Compound; Space group; Functional; a-axis lattice constant [Å]; b lattice parameter [Å]; Lattice parameter c [Å]; Angle β between lattice vectors a and c [°]
cesium indium telluride (CsInTe2); C2/c; revTPSS; 12.505; 12.505; 18.386; 99.77